Simulation summary

Experimentally, Mg2Sn (Fm-3m) has a smallest direct gap of 1.2 eV and a band gap of 0.2 eV. antifluorite Mg2Sn (Fm-3m) was studied in HSE06, where its calculated direct band gap equals 2.05 eV and its calculated E_g (with SOC) equals 0.00 eV.

Within r2SCAN, PaO(AsO4) (C2/c) is found to have a conduction-band effective mass of 40.00 m_0.

Within r2SCAN, BaPt2SnAs (P21/m) is found to have an intraband plasma frequency of 4.04 eV, an RMS Fermi velocity of 6.10 ×10⁵ m/s, a product of electrical resistivity ρ and carrier mean free path λ of 19.9 ×10⁻¹⁶ Ω m², a lowest Drude plasma frequency of 2.32 eV, a ħω_p (max) of 4.94 eV and an electrical resistivity times electron mean free path (ρ·λ) for transport along the best axis of 13.6 ×10⁻¹⁶ Ω m².

MnIrZn2 (Fm-3m) was studied in r2SCAN, where its ΔE_f equals -0.32 eV per atom.

Within r2SCAN, LaYNpO6 (P-31c) is found to have a Np-projected spin moment magnitude from a calculation with spin-orbit coupling of 0.94 Bohr magnetons and a net spin moment with SOC of 0.94 μB per formula unit.

Within r2SCAN+rVV10, Ti2PS2 (R-3m) is found to have a principal EFG component V_zz at the Ti site of -0.75 ×10²¹ V/m², an EFG asymmetry parameter η at the Ti site of 0.00, a magnitude of C_Q(Ti) of 4.48 MHz, a Ti NQR frequency ν_NQR (highest line) of 0.960 MHz, a principal EFG component V_zz at the P site of -1.68 ×10²¹ V/m² and an EFG asymmetry parameter η at the P site of 0.00.

Within r2SCAN, CrNi2 (Cmcm) is found to have a chromium 3d density of states at the Fermi energy per eV per chromium atom of 1.19 and a nickel 3d density of states at the Fermi energy per eV per nickel atom of 1.04.

La6PuO12 (R-3) was studied in r2SCAN+U, where its NN Pu–O separation equals 2.09 Å and its NN La–O separation equals 2.35 Å.

Within r2SCAN, La3CuAu3 (Imm2) is found to have a ΔE_f of -0.74 eV per atom.

YbTe (Fm-3m) was studied in r2SCAN+rVV10, where its CIELAB lightness L* equals 52, its color coordinate a* equals 0.00, its b* equals -5 and its C* equals 5.

Within r2SCAN, Sr3Ag2 (R-3) is found to have an average Sr Bader charge of 1.12 e and an average Ag Bader charge of -1.68 e.

La2Zr3Sn4 (P2_1/c) was studied in r2SCAN, where its ΔE_f equals -0.78 eV per atom.